{"compound": "the reaction MoO2(acac)2* → MoO2(acac)* + acac* on Mo(110) precovered with 11.4 Si per nm²", "system": "1.75 nm² cell, acac: acetylacetonate", "method": "optB88-vdW//rev-vdW-DF2", "remark": "the same calculation in rev-vdW-DF2 missed its lab check on clean surfaces' barriers; the barrier may be too high, as the path starts above the reactants' lowest state; DFT didn't follow the whole path; it binds differently on the clean surface", "difference in gas-referenced transition-state energy between the covered and clean surfaces (covered − clean) [eV]": 3.62}